Q: What does PBEsol give for SrHfCu10 in P6/mmm (+0.75% biaxial strain in the (10-10) plane) (remark: doubtful)?
A: The ⟨σ∥⟩ (tension positive) is 1.536 GPa.

Task: estimate the PBE result for BaCaTi2O6 in P4mm (+3% biaxial strain in the (001) plane).
Answer: ⟨σ∥⟩ (tension positive) 4.931 GPa

Q: What does PBEsol give for MgNiCr4O8 in F-43m (+1.2% biaxial strain in the (111) plane)?
A: The ⟨σ∥⟩ (tension positive) is 4.161 GPa.

Task: estimate the LDA result for RbW2O6 in Fd-3m (-1.6% biaxial strain in the (001) plane).
Answer: ⟨σ∥⟩ (tension positive) -4.033 GPa

Q: What does MACE-MPA-0 (machine-learned potential) give for GdCu5 in P6/mmm (+2% biaxial strain in the (0001) plane, other dimensions held)?
A: The ⟨σ∥⟩ (tension positive) is 4.164 GPa.

Q: What does WC give for MoWO6 in P4mm (+1.2% biaxial strain in the (110) plane)?
A: The ⟨σ∥⟩ (tension positive) is 4.643 GPa.

Q: What does PBEsol give for ideal beta-cristobalite GeO2 in Fd-3m (-1% biaxial strain in the (110) plane)?
A: The ⟨σ∥⟩ (tension positive) is -1.682 GPa.

Q: What does PBEsol give for PdAuSn8 in C222 (+0.75% biaxial strain in the (001) plane)?
A: The ⟨σ∥⟩ (tension positive) is 0.724 GPa.

Q: What does PBE give for CdSnF6 in R-3 (+4.5% biaxial strain in the (0001) plane)?
A: The ⟨σ∥⟩ (tension positive) is 0.631 GPa.

Task: estimate the PBE result for Ba2TiSnO6 in P4mm (-2% biaxial strain in the (001) plane).
Answer: ⟨σ∥⟩ (tension positive) -5.998 GPa

Task: estimate the PBE result for BaSrZr2O6 in Amm2 (-3% biaxial strain in the (010) plane).
Answer: ⟨σ∥⟩ (tension positive) -9.872 GPa

Task: estimate the PBEsol result for AuCuIn8 in C222 (-4.5% biaxial strain in the (001) plane).
Answer: ⟨σ∥⟩ (tension positive) -3.171 GPa

Q: What does rev-vdW-DF2 give for W2Mo2SeTe7 in P3m1 (-2% biaxial strain in the (0001) plane)?
A: The ⟨σ∥⟩ (tension positive) is -3.392 GPa.

Q: What does PBE give for Ge2SiN4 in P2_1/m (-1.6% biaxial strain in the (010) plane)?
A: The ⟨σ∥⟩ (tension positive) is -7.224 GPa.

Q: What does GFN1-xTB (tight binding) give for Si2CGe in I-42d (+1.5% biaxial strain in the (100) plane, other dimensions held)?
A: The ⟨σ∥⟩ (tension positive) is 4.170 GPa.

Q: What does PBE give for HfSi2O6 in C222 (-2.4% biaxial strain in the (100) plane, other dimensions held)?
A: The ⟨σ∥⟩ (tension positive) is -5.286 GPa.